SO (#148) / r²SCAN+rVV10 / calculated density: 1.91 g/cc / formation energy with respect to competing phases: 54 meV atom⁻¹ / cohesive energy: 3.71 eV/atom